formula	space group	case	theory	result
Al3Ca2O6	I-43m	gap: HSE06, wavelength: 589, thickness: 500	r²SCAN with independent particles and HSE06's gap	spread of the absorption onset energy E_onset between polarisations 0.00 eV; absorption coefficient at 589 nm 48.15 per μm; photovoltaic efficiency limit for an absorber thickness of 500 nm 19.2 %; independent-particle electronic dielectric constant 3.76
V2Li2SeS3	Pmc21	-	r²SCAN+rVV10 with independent particles and HSE06's gap	spread of the absorption onset energy E_onset between polarisations 0.05 eV; independent-particle electronic dielectric constant 11.51; absorption coefficient at 589 nm 20.74 per μm
Ti2PdBa6O11	Immm	gap: HSE06, wavelength: 589, thickness: 500	r²SCAN with independent particles and HSE06's gap	spread of the absorption onset energy E_onset between polarisations 0.65 eV; absorption coefficient at 589 nm 0.00 per μm; photovoltaic efficiency limit for an absorber thickness of 500 nm 1.9 %; independent-particle electronic dielectric constant 4.51
CaHgO4	P21/c	-	r²SCAN with independent particles and G0W0's gap	spread of the absorption onset energy E_onset between polarisations 0.65 eV; independent-particle electronic dielectric constant 4.00; photovoltaic efficiency limit for an absorber thickness of 500 nm 8.3 %; absorption coefficient at 589 nm 0.00 per μm